{"formula": "BaZrIr", "sg": "P4/nmm", "xc": "r²SCAN", "mean Bader charge on barium atoms [e]": 1.04, "mean Bader charge on zirconium atoms [e]": 1.41, "mean Bader charge on iridium atoms [e]": -2.45}
{"formula": "Y2NiAl7", "sg": "I41md", "xc": "r²SCAN", "mean Bader charge on yttrium atoms [e]": 1.60, "mean Bader charge on nickel atoms [e]": -3.15, "mean Bader charge on aluminum atoms [e]": 0.09}
{"formula": "monoclinic Ag3PO4", "sg": "C2/c", "xc": "r²SCAN", "mean Bader charge on silver atoms [e]": 0.66, "mean Bader charge on phosphorus atoms [e]": 3.84, "mean Bader charge on oxygen atoms [e]": -1.46}
{"formula": "trigonal PrCeGeBr2", "sg": "P3m1", "xc": "r2SCAN+rVV10", "mean Bader charge on cerium atoms [e]": 1.65, "mean Bader charge on praseodymium atoms [e]": 1.70, "mean Bader charge on germanium atoms [e]": -1.87, "mean Bader charge on bromine atoms [e]": -0.74}